First-principles data

intermetallic CoIn [P6/mmm, #191] by HSE06 -> mean density of states in a window of roughly ±0.2 eV centred on EF 0.238 states/eV per atom, degree of spin polarisation around EF -8.89 %, highest spin moment of any atom 1.874 μ_B
Ta [Im-3m], Na substituting for Ta, 1 in 32 by BEEF-vdW -> energy of substitution 3.60 eV
indium niobate [P2/c, #13] by LDA -> computed width of the largest electronic gap close to EF 3.167 eV, computed energy separation between the highest filled and lowest empty states 3.167 eV
Ge3 Pb1 S1 Se1 Te2 [Cm, #8] by LDA -> atomic volume 24.6 Å3/atom
I2 Nb1 S1 Se1 [P-1, #2] by r²SCAN+D3(BJ) -> conduction-band effective mass 1.19 mₑ
Bi2 Ga2 Sb2 Te9 [C2/m, #12] by LDA -> mean density of states in a window of roughly ±0.4 eV centred on EF 0.267 states/eV per atom
Sr4CaAl9 [R-3m] by HSE06 -> mean density of states in a window of roughly ±0.4 eV centred on EF 0.363 states/eV per atom, Hill shear modulus 33.46 GPa, Hill-averaged Young's modulus 80.59 GPa, elastic modulus C11 96.71 GPa, elastic modulus C12 20.31 GPa, elastic modulus C13 19.51 GPa
SnW₃Se₈ (tin tungsten selenide) [P-3m1, #164] by HSE06 -> computed band gap 0.00 eV
CeIr2B2C [I4/mmm] by SG4 -> mean density of states in a window of roughly ±0.4 eV centred on EF 1.100 states/eV per atom
Sc5GeTe5 [C2/m], (100) surface, 12.1 Å film by SG4 (remark: doubtful: it includes the strain energy of another functional's geometry) -> specific surface energy 1.03 J/m2
intermetallic AuAg₈ [I4/mmm, #139] by PET-OMAD-S (machine-learned potential) -> atomic volume 16.6 Å3/atom
Heusler MnCo₂Ge, indium substituting for germanium, 1 out of 8 by GGA-PBEsol -> energy of substitution 1.28 eV
Ga4Al3As7 [Imm2], neutral Al-on-Ga antisite (site 1 of 4), 28-atom cell, from the pure elements by HSE06 (remark: doubtful: it includes the strain energy of another functional's geometry) -> defect formation enthalpy ΔHf -0.34 eV
Mg2Hg8SeS7Te2 [C2] by r²SCAN -> atomic volume 27.4 Å3/atom
Au1 Br1 Ca2 O2 [R-3m, #166] by HISS+SOC -> computed band gap 4.06 eV
cobalt diselenide [C2/m, #12], (001) facet, slab thickness = 8.0 Å by HSE03 -> mean density of states in a window of roughly ±0.2 eV centred on EF 0.299 states/eV per atom